Computed values

SnGeSi2O8 [P2/m]
functional: SOGGA
conduction-band effective mass: 0.30 m_0

SrO4Br2 [No. 68], in the SrO4Cl2 lattice
functional: vdW-DF-cx
remark: doubtful: it relaxed to a cell whose proportions differ from the given one's by over 8%
minimum optical phonon frequency ω_min at the Γ point (imaginary modes negative): 51.16 cm-1

LaOI [No. 129]
functional: r²SCAN+D3(BJ)
remark: doubtful: two programs disagree under rev-vdW-DF2
c-axis phonon thermal conductivity κph at T = 300 K: 1.128 W/m·K

MgIn2ZrN4 [I-42m]
functional: PET-OMat-S (machine-learned potential)
minimum optical phonon frequency ω_min at the Γ point (imaginary modes negative): 128.3 cm-1

ordered Ga0.2Al0.8N [No. 44], uniaxial [100] strain of -0.5%
functional: SG4
calculated smallest direct gap: 2.984 eV

SrAl2C2 [No. 164]
functional: r2SCAN meta-GGA
calculated Eg: 0.68 eV

Ti4ZnCoN2 [No. 38], +2.4% (010) biaxial strain, out-of-plane dimension fixed
functional: HISS
DOS within ~0.2 eV of EF: 0.355 states/eV per atom
ΔE vs. the undeformed cell: 19.51 meV atom⁻¹
average in-plane stress (σxx + σyy)/2 (tensile > 0): 10.49 GPa

Cu6InSb [No. 187]
functional: HSE06 hybrid DFT
DOS within ~0.2 eV of EF: 0.206 states/eV per atom

TaSi [P-6m2]
functional: r2SCAN meta-GGA
ρλ figure of merit for basal-plane transport: 10.65 10⁻¹⁶ Ω m²
ρλ product along [001]: 12.82 10⁻¹⁶ Ω m²

B2 RuZr [Pm-3m]
functional: HSE06 hybrid DFT
DOS within ~0.2 eV of EF: 0.192 states/eV per atom
mean Fermi speed: 8.151 10⁵ m/s

Zn4Sb2IBr [No. 82]
functional: HSE06 hybrid DFT
calculated Eg: 1.84 eV

Hf2Nb2CN2 [No. 44]
functional: r²SCAN+SOC
formation energy from the elements: -1.19 eV atom⁻¹

Sc2PdCuAl4 [No. 38]
functional: r2SCAN meta-GGA
DOS within ~0.2 eV of EF: 0.287 states/eV per atom

C49 TiSi2, under biaxial strain of -1% in the (100) plane
functional: r2SCAN meta-GGA
largest Ti–ligand distance in the first coordination shell: 2.799 Å
out-of-plane strain ε⊥ for the (100) orientation: 0.599 %

Ga5AlN2P4 [P3m1]
functional: r2SCAN meta-GGA
ρ_calc: 4.240 g cm⁻³
average distance from each atom to its closest neighbor: 2.164 Å
length of lattice vector a: 3.649 Å
length of lattice vector c: 17.92 Å
average of the 4 shortest interatomic distances from the P site: 2.303 Å

NaBaAs [P4/nmm]
functional: vdW-DF3-opt2
volume per atom: 29.7 Å³/atom

Rb2TiCl4Br2 [No. 139], +2.4% (001) biaxial strain, out-of-plane dimension fixed
functional: PET-OMat-S+D3(BJ) (machine-learned potential)
ΔE vs. the undeformed cell: 3.151 meV atom⁻¹
average in-plane stress (σxx + σyy)/2 (tensile > 0): 0.675 GPa

PtSe2 [No. 166], P = 1 GPa
functional: HSE06+D3(BJ)
minimum optical phonon frequency ω_min at the Γ point (imaginary modes negative): 193.1 cm-1

Cs4SnPb3Sb4 [No. 156]
functional: PET-MAD-S 1.6 (machine-learned potential)
shear modulus (VRH average): 11.04 GPa
Young's modulus (Voigt–Reuss–Hill average): 28.00 GPa
c11: 40.11 GPa
c12: 10.79 GPa
c13: 14.51 GPa
c33: 24.46 GPa

Fe2Co3Si [No. 164]
functional: vdW-DF-cx
net magnetization: 1.61 μB/atom

MoPt2-type VPt2 [Immm], -0.75% biaxial strain in the (010) plane
functional: HSEsol
remark: without LO-TO splitting
ω_max(Γ): 249 cm-1

Ga3AlP3Sb [No. 160]
functional: PET-OMat-S (machine-learned potential)
shear modulus (VRH average): 37.65 GPa
Young's modulus (Voigt–Reuss–Hill average): 94.27 GPa
c11: 112.4 GPa
c12: 37.23 GPa
c13: 33.23 GPa
c33: 140.2 GPa

TlBiTe2 [No. 160]
functional: DFT (PBEsol)
minimum optical phonon frequency ω_min at the Γ point (imaginary modes negative): 44.75 cm-1

MnPb [P213]
functional: HSE06 hybrid DFT
remark: without LO-TO splitting
ω_max(Γ): 136 cm-1

Sc3NiCu2 [Cmmm], +3% biaxial strain in the (001) plane, other dimensions held
functional: DFT (PBEsol)
DOS within ~0.2 eV of EF: 0.732 states/eV per atom
average in-plane stress (σxx + σyy)/2 (tensile > 0): 6.094 GPa

BaCu2O2 [I41/amd], +2.25% shear strain between [001] and [100]
functional: r²SCAN+D3(BJ)
static k value: 14.4

Y3Tl3ZrTe8 [No. 166]
functional: rMS-RPBEl
volume per atom: 36.8 Å³/atom

CaMgIn [No. 129]
functional: PET-OMat-S (machine-learned potential)
remark: without LO-TO splitting
ω_max(Γ): 222 cm-1

ZrTiPtSe6 [No. 156]
functional: r²SCAN+D3(BJ)
formation energy from the elements: -1.09 eV atom⁻¹

Al5PAs3Sb [Imm2]
functional: PET-OMAD-S (machine-learned potential)
formation energy from the elements: -0.37 eV atom⁻¹

CdZn2Se3 [No. 157], in the CdZn2S3 lattice
functional: HSEsol
calculated Eg: 2.35 eV

MgZn3STeSe2 [No. 25]
functional: PET-OMAD-S (machine-learned potential)
volume per atom: 23.7 Å³/atom